First-principles data

BEEF-vdW gives SrNiPdGe (P-6m2) a N(E) within ~0.2 eV of EF of 0.576 states/eV per atom.
PBEsol+DMFT gives VMoO2 (R-3m) a largest long-lived d-shell local moment in the paramagnetic state of 0.523 μB, a largest instantaneous d-shell moment m_inst of 1.789 μB and a mass enhancement factor of 1.559.
HSE06 predicts that tetragonal nickel(III) phosphate (NiPO4) (I41md) has a maximum site-projected spin moment of 0.997 μB.
LDA predicts that monoclinic TaNbO5 (tantalum niobium oxide) (Pm) (+2.4% biaxial strain in (001), no Poisson relaxation) (remark: doubtful) has a directional harmonic mean hole mass ⟨1/mh*⟩⁻¹ of 2.104 m_e.
PBEsol gives orthorhombic FeAlSi2 (iron aluminum silicide) (Cmcm) (uniaxial strain ∥ [001]: +3%) a N(E) within ~0.2 eV of EF of 0.383 states/eV per atom, an energy relative to the unstrained structure of 8.084 meV atom⁻¹ and a uniaxial tensile stress (negative in compression) of 6.673 GPa.
B3LYP predicts that monoclinic PbCd2ZnSe4 (lead cadmium zinc selenide) (Cm) has a theoretical minimum direct band gap of 2.198 eV.
r²SCAN gives BaCdMnZn2As2O2 (I4mm) (on the lattice of BaSrMnZn2As2O2) a theoretical bandgap of 0.00 eV.
DSH predicts that alpha-niobium dioxide ((001) in-plane biaxial strain of +0.5%) has a theoretical minimum direct band gap of 1.696 eV.